Calculated properties

crystal & space group & method & result \\
\hline
Hf$_{10}$InGa$_3$C$_6$Sb & P3m1, no. 156 & PBEsol & shear modulus 93 GPa; Young's modulus 229 GPa \\
Ta$_5$SeS$_2$ & P4/nmm, no. 129 & r2SCAN+D4 & volume 18.1 Å³/atom \\
ilmenite-type ZnTiO$_3$ & R$\bar{3}$, no. 148 & HSE06 & strongest infrared line in HSE06 287 cm⁻¹; strength of the strongest infrared line in HSE06 1836 km/mol per formula unit; strength per volume of all the infrared lines in HSE06 116.02 km/mol per Å³; share of the strongest infrared line in the strength of all, in HSE06 31 %; highest vibration at Γ, without the longitudinal shift, in HSE06 719 cm⁻¹ \\
TiWTe$_4$ & Pmn2$_1$, no. 31 & r2SCAN+rVV10 & volume 25.9 Å³/atom \\